Computed values

Compound & Symmetry & Case & measured & Functional & Remark & Result \\
\hline
C$_{5}$Ge$_{3}$ & P$\bar{4}$3m & - & - & GGA-PBEsol & - & lowest optical phonon frequency at Γ (imaginary shown as negative) 222.0 cm-1 \\
AlIn$_{2}$N$_{4}$Sc & Cmmm & - & - & PET-OMAD-S (machine-learned potential) & - & lowest optical phonon frequency at Γ (imaginary shown as negative) 90.17 cm-1 \\
AlF$_{4}$Li & Cmmm & - & - & GGA-PBEsol & - & lowest optical phonon frequency at Γ (imaginary shown as negative) 80.89 cm-1; average electronic part of the relative permittivity 2.035; n$_{∞}$ (orientational average) 1.427 \\
FeCo2Pt & Cm & - & - & EAM (force field) & - & lowest optical phonon frequency at Γ (imaginary shown as negative) 59.91 cm-1 \\
CO$_{2}$Si$_{2}$ & I$\bar{4}$m2 & - & - & MACE-MPA-0+D3(BJ) (machine-learned potential) & doubtful: it relaxed to a cell whose proportions differ from the given one's by over 8% & lowest optical phonon frequency at Γ (imaginary shown as negative) 228.0 cm-1 \\
Ag2Se & I4/mmm & -1% biaxial strain in the (001) plane & - & GGA-PBE & - & lowest optical phonon frequency at Γ (imaginary shown as negative) 36.67 cm-1 \\
MgCdSn2O6 & R3 & - & - & SevenNet-0 (machine-learned potential) & - & lowest optical phonon frequency at Γ (imaginary shown as negative) 112.1 cm-1 \\
Li2O & Fm-3m & +2% biaxial strain in the (111) plane, other dimensions held & - & rigid-ion Morse (force field) & - & lowest optical phonon frequency at Γ (imaginary shown as negative) 439.4 cm-1 \\
HgIn & R$\bar{3}$m & biaxially strained by +1.2% in the (0001) plane & - & r²SCAN & doubtful: the k-mesh, or the interpolation on it, may be too coarse & lowest optical phonon frequency at Γ (imaginary shown as negative) 64.21 cm-1 \\
AlBaSi & P$\bar{6}$m2 & (0001) plane strained biaxially by -1.5%, remaining dimensions unchanged & - & PET-OMAD-S (machine-learned potential) & - & lowest optical phonon frequency at Γ (imaginary shown as negative) 98.99 cm-1 \\
Al$_{2}$Si$_{2}$Sr & P$\bar{3}$m1 & +2% strain along the [0001] axis, no transverse cell relaxation & - & GGA-PBEsol & - & lowest optical phonon frequency at Γ (imaginary shown as negative) 104.8 cm-1 \\
Al$_{2}$AsSb & P4/mmm & under 1 GPa & - & PET-OMAD-S (machine-learned potential) & - & lowest optical phonon frequency at Γ (imaginary shown as negative) -64.90 cm-1 \\
chalcopyrite CuGaSe$_{2}$ & I$\bar{4}$2d & - & - & GGA-PBE & - & lowest optical phonon frequency at Γ (imaginary shown as negative) 62.49 cm-1 \\
Cu3TeS3Cl & R3m & +3% biaxial strain in the (0001) plane & - & GGA-PBEsol & - & lowest optical phonon frequency at Γ (imaginary shown as negative) 61.50 cm-1 \\
HfO$_{8}$Zr$_{3}$ & P$\bar{4}$2m & biaxially strained by -3% in the (110) plane & - & r²SCAN+D3(BJ) & - & lowest optical phonon frequency at Γ (imaginary shown as negative) -117.7 cm-1; average electronic part of the relative permittivity 5.073; n$_{∞}$ (orientational average) 2.252 \\
Ti2HgN2 & P4mm & - & - & PET-OMAD-S (machine-learned potential) & - & lowest optical phonon frequency at Γ (imaginary shown as negative) -30.12 cm-1 \\
Hg$_{2}$Pb$_{2}$SeTe$_{3}$ & Pm & - & - & SevenNet-0 (machine-learned potential) & - & lowest optical phonon frequency at Γ (imaginary shown as negative) 16.67 cm-1 \\
BrCl$_{2}$Na$_{3}$ & I4/mmm & biaxially strained by +3% in the (110) plane & - & PW91 & - & lowest optical phonon frequency at Γ (imaginary shown as negative) 56.80 cm-1 \\
MgCd2NiO4 & P3m1 & - & - & SevenNet-0 (machine-learned potential) & - & lowest optical phonon frequency at Γ (imaginary shown as negative) 43.38 cm-1 \\
chalcopyrite AgGaSe$_{2}$ & - & - & - & LDA & - & lowest optical phonon frequency at Γ (imaginary shown as negative) 18.22 cm-1 \\
Mg$_{2}$O$_{4}$Si & Fd$\bar{3}$m & - & Mg2O4Si (forsterite, Pnma): size of the birefringence = 0.035 (at 589 nm); Mg2O4Si (olivine): refractive index = 1.651 (at 589 nm, mean index) & GGA-PBEsol & - & lowest optical phonon frequency at Γ (imaginary shown as negative) 201.7 cm-1; average electronic part of the relative permittivity 3.059; n$_{∞}$ (orientational average) 1.749; optical birefringence (extraordinary minus ordinary) 0.000 \\
NbSeTe & - & sheet & - & r²SCAN & - & lowest optical phonon frequency at Γ (imaginary shown as negative) 104.6 cm-1 \\
MgCdF4 & Cmmm & +1.5% biaxial strain in the (010) plane & - & GGA-PBEsol & doubtful & lowest optical phonon frequency at Γ (imaginary shown as negative) 47.24 cm-1 \\
AlBaHSi & P3m1 & biaxially strained by -2.4% in the (0001) plane & - & LDA & - & lowest optical phonon frequency at Γ (imaginary shown as negative) 148.1 cm-1 \\